Within r2SCAN+SOC, a neutral Si-on-Ir antisite in ThIrSi3 in I4mm (25-atom cell, from the pure elements) is found to have a defect formation enthalpy ΔH_f of 4.43 eV.
Within r2SCAN meta-GGA, iodine incorporated on the sulfur sublattice (site 2 of 2) in a sheet of ordered W0.75Mo0.25STe (1 in 12) is found to have a net spin magnetization integrated over the cell of 1 μB and a maximum spin magnetic moment on a single atom of 0.269 μB.